Simulation summary

formula; space group; theory; remark; result
FeCo4Sn5; P4/mmm; SevenNet-l3i5 (machine-learned potential); -; lowest zone-centre optic mode frequency (negative when imaginary) 39.24 cm-1
CuGa2AsSe2; I-4m2; PET-MAD-S 1.6 (machine-learned potential); -; lowest zone-centre optic mode frequency (negative when imaginary) 61.81 cm-1
Cd5HgSTe5; No. 25; Stillinger-Weber (force field); -; lowest zone-centre optic mode frequency (negative when imaginary) 32.78 cm-1
MgCu2-type HfMo2; -; GGA-PBEsol; -; lowest zone-centre optic mode frequency (negative when imaginary) 141.4 cm-1
La2NiPtGa4Al8; No. 139; GGA-PBEsol; -; lowest zone-centre optic mode frequency (negative when imaginary) 79.33 cm-1
Sc2MnAuC; P4/mmm; PET-OMat-S (machine-learned potential); not the ground state; lowest zone-centre optic mode frequency (negative when imaginary) 83.82 cm-1
C5H8F4N2O; No. 15; PET-OMat-S+D3(BJ) (machine-learned potential); -; lowest zone-centre optic mode frequency (negative when imaginary) 42.85 cm-1
Cs2InBr5; No. 123; GGA-PBEsol; -; "lowest zone-centre optic mode frequency (negative when imaginary) 27.87 cm-1; average ε∞ 3.182; mean long-wavelength refractive index 1.784"
Mg2ZrVN4; No. 10; SevenNet-0 (machine-learned potential); -; lowest zone-centre optic mode frequency (negative when imaginary) -158.2 cm-1
ordered MgGe0.5Sn1.5O3; No. 8; MACE-MPA-0 (machine-learned potential); doubtful: it relaxed to a cell whose proportions differ from the given one's by over 8%; lowest zone-centre optic mode frequency (negative when imaginary) 62.23 cm-1
Ti2VW3; P4/mmm; GGA-PBEsol; -; lowest zone-centre optic mode frequency (negative when imaginary) 49.24 cm-1
TaSn; P63/mmc; r²SCAN; -; lowest zone-centre optic mode frequency (negative when imaginary) -45.04 cm-1